First-principles data

Q: What does MACE-MPA-0+D3(BJ) (machine-learned potential) give for AlInS₃ in C2/m?
A: The shear modulus (Hill average) is 18.78 GPa, the Young's modulus (Hill average) is 48.24 GPa and the Poisson's ratio (Hill average) is 0.284.

Q: What does PBEsol give for a neutral B vacancy (site 1 of 2) in Ca4PrB3O10 in Cm (36-atom cell)?
A: The mean outward shift of the defect site's first shell of neighbours is -0.056 Å and the largest shift of a host atom is 0.647 Å.

Task: estimate the HSE06 result for a Co-for-Al substitution (Co_Al) (11-fold site) in Al₃Ir in P6₃/mmc (Co doping level: 4.17%).
Answer: density of states within about 0.4 eV of the Fermi level 0.150 states/eV per atom

Task: estimate the PBEsol result for Al3GaBP5 in Cm.
Answer: mean electron mass 0.34 electron masses